Computed values

Calculations on the reaction O-H* + MoF6 → O-MoF5* + HF at a full inhibitor layer of (dimethylamino)trimethylsilane (bound by SiMe3(NMe2) + H* → SiC3H9* + C2H7N; 2.8 per nm²) on amorphous SiO2 with 4.1 OH per nm² (1.45 nm² cell, gas at 10 Pa) with transition-state theory on rev-vdW-DF2//r2SCAN+rVV10 (remark: not checked against measurements; one patch of a glass that a learned potential made; the slab has a lower form; with estimated vibrations) yield a log10 of the net turnover frequency in s⁻¹ at 250 °C, neglecting competing reactions of -16.6, a log10 of the net turnover frequency in s⁻¹ at 400 °C, neglecting competing reactions of -12.8 and a log10 of the net turnover frequency in s⁻¹ at 550 °C, neglecting competing reactions of -10.2.